Calculated properties

Ti₂Mo₂N₃ [I4/mmm, tetragonal] by HSEsol → average DOS within approximately ±0.2 eV of the Fermi level 0.290 states/eV per atom
TiIr [Cmmm, orthorhombic], +0.75% biaxial strain in the (001) plane by vdW-DF-C09 → average DOS within approximately ±0.2 eV of the Fermi level 0.774 states/eV per atom, Fermi-surface average of vF 3.658 10⁵ m/s, elastic strain energy 2.260 meV per atom, average in-plane normal stress (+ tensile, − compressive) 3.378 GPa